Mn2MoO6 [Aea2] by r2SCAN+U => mass density 4.52 g/cm3, energy above the convex hull of competing phases 133 meV/atom
YGeO3 [P2_1/c] by DFT-r2SCAN => mass density 4.44 g/cm3, energy above the convex hull of competing phases 197 meV/atom, atomization energy per atom 5.95 eV atom⁻¹
Ba3BiSnO4 [P4/nmm] by DFT-r2SCAN => mass density 6.87 g/cm3, atomization energy per atom 4.64 eV atom⁻¹, DOS(E_F) 0.229 per eV per atom
Th4CoPd14In [C2/m] by DFT-r2SCAN => mass density 12.06 g/cm3, energy above the convex hull of competing phases 62 meV/atom, atomization energy per atom 5.20 eV atom⁻¹, DOS(E_F) 0.24 per eV per atom